Computed values

At the PBEsol ΔSCF on r2SCAN+rVV10 geometries level, a surface Hf atom (bonded to 6 O, and to F of the adsorbate; 1.2 Å below the adsorbate-free surface's top heavy atom) beside intact adsorbed BF3 on bare m-HfO2(001) surface (adsorbed at a surface density of 0.95 × 10¹⁴ per cm²) (remark: its lab check passed, but had no case like this; the surface is metastable, as it has a lower form; partly dissociated, with a bond stretched by over 18%; at best metastable, as a reacted form is lower; a bond of the surface opens; less sure for a transition metal in a compound) shows a XPS chemical shift of Hf 4f7/2 from the substrate component of 0.17 eV.